1. amorphous InGaZnO4 of low density (5.53 g/cm³), Ga atom (bonded to 4 O; 3.58 Å from the defect) at an O vacancy (charge +2; the missing O was bonded to 1 In, 1 Ga and 1 Zn; nearest metals Ga at 2.0 Å, Zn at 2.1 Å, In at 2.3 Å, Ga at 2.6 Å and Ga at 3.3 Å): LAK on r²SCAN geometries (remark: such values missed their lab check; a learned potential made the glass; includes a lasting rearrangement of the glass) ⁷¹Ga quadrupole coupling constant (C_Q) 22.1 MHz